With transition-state theory on optB88-vdW//r2SCAN+rVV10, we obtain for tetrakis(dimethylamido)hafnium adsorbed on a full inhibitor layer of acetylacetone (enol) (bound by Hacac → C5H7O2* + ½ H2; 2.7 per nm²) on clean W(110) (1.48 nm² of surface per supercell) (remark: not checked against measurements; with estimated vibrations) a Arrhenius activation energy of molecular desorption (250 °C) of 0.82 eV, a log10 of the rate constant of molecular desorption in s⁻¹ (150 °C) of 9.3, a log10 of the rate constant of molecular desorption in s⁻¹ (250 °C) of 11.2 and a log10 of the rate constant of molecular desorption in s⁻¹ (350 °C) of 12.5. Calculations on an In atom (with a share of the trapped electrons; neighbours O at 2.16, 2.17, 2.23, 2.28 and 2.31 Å; nearest metal Ga at 2.87 Å; 2.14 Å from the defect) at an O vacancy (charge 0; the missing O was bonded to 2 In, 1 Ga and 1 Zn; nearest metals Ga at 1.7 Å, In at 2.1 Å, In at 2.4 Å, Zn at 2.7 Å and Zn at 2.9 Å) in a-InGaZnO (In:Ga:Zn = 2:1:3) with LAK ΔSCF on r2SCAN geometries (remark: not checked against measurements; a learned potential made the glass; it may ionize in a larger cell) yield a core-level In 3d binding-energy shift (relative to its element's mean in the defect-free film) of -0.74 eV. With optB88-vdW//rev-vdW-DF2, we obtain for aluminum chloride (#12) (remark: not checked against measurements) a harmonic enthalpy of formation at 298 K (from solid Al and Cl2 gas at 1 bar) of -1.784 eV/atom. With HISS, we obtain for an O vacancy near the interface of SiO$_{2}$ on polar 4H-SiC surfaces (d = 4.0 Å into a-SiO$_{2}$ from interface 1, 4H-SiC(0001) Si face / a-SiO$_{2}$, 2 Si nearest neighbors) (remark: one site in one model; a nearby site is lower; a lower state of another sort isn't counted; the same calculation in HSE06 missed its lab check) a transition level above valence band of 4H-SiC (+2/0) of 0.05 eV.